Simulation summary

Within r2SCAN+rVV10, ThTe2I2 in bilayer form is found to have a normal stiffness of 32.4 GPa/nm, a shear stiffness of 9.8 GPa/nm and a gap between the layers' outermost nuclei of 2.316 Å. Within r2SCAN+rVV10, bilayer MoCdTeO6 (remark: this method failed a lab check: normal stiffness) is found to have a normal stiffness of 116.6 GPa/nm. bilayer SiP2S6 was studied in r2SCAN+rVV10, where its normal stiffness equals 58.3 GPa/nm, its shear stiffness equals 12.2 GPa/nm and its gap between the layers' outermost nuclei equals 3.254 Å. CoNiSe4 in bilayer form was studied in r2SCAN+rVV10, where its normal stiffness equals 126.5 GPa/nm, its shear stiffness equals 21.9 GPa/nm and its gap between the layers' outermost nuclei equals 2.598 Å. Within r2SCAN+rVV10, InOBr in bilayer form (remark: this method failed a lab check: normal stiffness) is found to have a normal stiffness of 36.4 GPa/nm. Within r2SCAN+rVV10, bilayer SnSe (remark: this method failed a lab check: normal stiffness) is found to have a normal stiffness of 94.3 GPa/nm. LaGeI in bilayer form was studied in r2SCAN+rVV10 (remark: this method failed a lab check: normal stiffness), where its normal stiffness equals 31.7 GPa/nm. Within r2SCAN+rVV10, As2S3 in bilayer form is found to have a normal stiffness of 56.5 GPa/nm, a shear stiffness of 15.7 GPa/nm and a gap between the layers' outermost nuclei of 2.135 Å. Within r2SCAN+rVV10, VO(OH)2 in bilayer form (remark: this method failed a lab check: normal stiffness) is found to have a normal stiffness of 258.7 GPa/nm. Within r2SCAN+rVV10, NbTe2 in bilayer form is found to have a normal stiffness of 75.6 GPa/nm, a shear stiffness of 29.8 GPa/nm and a gap between the layers' outermost nuclei of 2.687 Å. Within r2SCAN+rVV10, ScPSe4 in bilayer form is found to have a normal stiffness of 41.2 GPa/nm, a shear stiffness of 13.6 GPa/nm and a gap between the layers' outermost nuclei of 1.758 Å. VTe2 in bilayer form was studied in r2SCAN+rVV10, where its normal stiffness equals 59.2 GPa/nm, its shear stiffness equals 25.5 GPa/nm and its gap between the layers' outermost nuclei equals 3.009 Å.